DFT results

| Compound | Case | Functional | Work function [eV] |
|---|---|---|---|
| MgPt2Al | (001) slab, slab thickness of about 10 Å, indexed in the ordered cell, Mg atoms nearest the surface replaced with Cd | r²SCAN | 4.36 |